First-principles data

rev-vdW-DF2 gives H₂O(ads) → OH(ads) + H(ads) on Me-amd-precovered (2.5 nm⁻²) Ir(111) (1.61 nm² cell, Me-amd: N,N'-dimethylacetamidinate) (remark: this method missed its lab check on clean surfaces' barriers; it binds differently on the clean surface; the clean surface's cell may differ in width) a ΔΔE_TS (covered − clean, each vs. gas phase) of -0.03 eV.
rev-vdW-DF2 gives CH₃CH(CH₃)OH(ads) → CH₃CH(CH₃)O(ads) + H(ads) on Ru(0001) at a CH₂CHCH₂ precoverage of 2.9 nm⁻² (1.02 nm² cell) (remark: this method missed its lab check on clean surfaces' barriers; it binds differently on the clean surface) a ΔΔE_TS (covered − clean, each vs. gas phase) of 0.00 eV.
RPBE//rev-vdW-DF2 predicts that the reaction CH3CH2OH* → CH2CH2OH* + H* on Mo(110) precovered with 2.3 (EtCp) per nm² (1.75 nm² cell) (remark: it binds differently on the clean surface; the clean surface's cell may differ in width) has a ΔΔE_TS (covered − clean, each vs. gas phase) of 0.99 eV.
r2SCAN+rVV10//rev-vdW-DF2 gives the reaction ScCp2Cl* → ScCpCl* + (Cp)* on Al/Sc-terminated Al3Sc(111) precovered with 15.3 Al per nm² (2.03 nm² cell) (remark: the same calculation in rev-vdW-DF2 missed its lab check on clean surfaces' barriers; the surface itself rearranges; the layer rearranges into a higher form than its reference, and a lower one may exist; only an estimate, as no saddle converged; it binds differently on the clean surface; DFT didn't follow the whole path; the clean surface's value is doubtful) a ΔΔE_TS (covered − clean, each vs. gas phase) of 0.77 eV.
optB88-vdW//rev-vdW-DF2 predicts that the reaction SiH3CH3* → CH3* + SiH3* on Si-terminated MnP-type RhSi(011) (axes b < a < c) precovered with 4.4 CH2CHCH2 per nm² (1.58 nm² cell) (remark: the same calculation in rev-vdW-DF2 missed its lab check on clean surfaces' barriers; the barrier may be too high, as the path starts above the reactants' lowest state; the layer rearranges into a higher form than its reference, and a lower one may exist; it binds differently on the clean surface) has a ΔΔE_TS (covered − clean, each vs. gas phase) of 2.75 eV.
optB88-vdW//rev-vdW-DF2 gives the reaction Co(iPr-amd)2* → Co(CH3CH(CH3)NC(CH3)NC(CH3)CH3)(iPr-amd)* + H* on Co/Si-terminated CoSi(100) precovered with 14.1 Si per nm² (1.56 nm² cell, iPr-amd: N,N'-diisopropylacetamidinate) (remark: the same calculation in rev-vdW-DF2 missed its lab check on clean surfaces' barriers; the surface itself rearranges; DFT didn't follow the whole path; it binds differently on the clean surface) a ΔΔE_TS (covered − clean, each vs. gas phase) of 2.33 eV.
RPBE//rev-vdW-DF2 predicts that bond scission in Ti(CH₃)Cl₃* to give TiCl₃* and CH₃* on Al-terminated Al₃Ti(110) with a pre-existing C adlayer of 10.7 atoms per nm² (1.4 nm² cell) (remark: the layer has a lower arrangement that the search missed; the surface itself rearranges; counts from the reactant's rearranged layer; the top may be too high, as its layer is in a higher form than the reactant's; may include a further rebuilding of the surface; the clean surface was searched harder than the layer) has a ΔΔE_TS (covered − clean, each vs. gas phase) of -1.46 eV.
RPBE//rev-vdW-DF2 gives TaCl* → Ta* + Cl* on Al₃Ta(110), Al termination, C precoverage 8.6 nm⁻² (1.4 nm² cell) (remark: the layer has a lower arrangement that the search missed; the saddle has no imaginary mode on a rigid slab; the surface itself rearranges; may include a further rebuilding of the surface) a ΔΔE_TS (covered − clean, each vs. gas phase) of -2.70 eV.